Task: estimate the r2SCAN meta-GGA result for the (001) surface of BaCrO4 [Cmcm] (11.9 Å film).
Answer: IP 7.15 eV

Task: estimate the BEEF-vdW result for neutral V_{In} (site 2 of 2) in In2GaAl3N6 [Pm] (24-atom supercell, referenced to the pure elements) (remark: doubtful: it includes the strain energy of another functional's geometry).
Answer: defect formation energy 4.99 eV

Q: What does SevenNet-l3i5 (machine-learned potential) give for Pd_{Si} in Mn3Si [Fm-3m] (1 of 8 replaced) (remark: doubtful: the cells may differ in a second way, such as a distortion that only some of them made, so their differences needn't come from the stated change)?
A: The energy of substitution is 2.30 eV.

Q: What does r²SCAN+rVV10 give for a sheet of MoSn4S10 [C2/m] (2 layers)?
A: The mean NN distance is 2.507 Å, the height difference Δz between the highest and lowest atoms is 8.818 Å and the mean interlayer d-spacing is 5.809 Å.

Q: What does PET-MAD-S 1.6 (machine-learned potential) give for CaAg6Ga4 [P-6m2]?
A: The B0 is 74 GPa.

Q: What does HSE06 hybrid DFT give for SrTeF6(100) surface [C2/m] (8.9 Å thick film)?
A: The IP is 8.37 eV.

Task: estimate the PET-OMat-S (machine-learned potential) result for TiNiCu2 [P4/nmm] (remark: without LO-TO splitting).
Answer: maximum zone-center phonon frequency (no LO-TO splitting) 281 1/cm

Q: What does r2SCAN meta-GGA give for Sr2CaRuO6 [Fm-3m] (remark: not the ground state)?
A: The formation enthalpy is -2.36 eV atom⁻¹.

Q: What does r²SCAN+rVV10 give for ordered MoS0.5Te1.25Se0.25 [Pm]?
A: The formation enthalpy is -0.53 eV atom⁻¹.

Q: What does HSE06 hybrid DFT give for Be_{Al} (next to 4 As) in Al3As2Sb [Pmn2_1] (1 of 12 replaced) (remark: doubtful)?
A: The energy of substitution is 1.53 eV.

Q: What does GGA-PBEsol give for a neutral Al vacancy (site 2 of 3) in Fe4CoAl5 [P4/mmm] (40-atom cell, from the pure elements)?
A: The defect formation energy is 3.59 eV.

Q: What does DFT-LDA give for S substituting for N in Sc3SnCN [P-3m1] (1 in 6) (remark: doubtful: it includes the strain energy of another functional's geometry)?
A: The energy of substitution is 0.96 eV.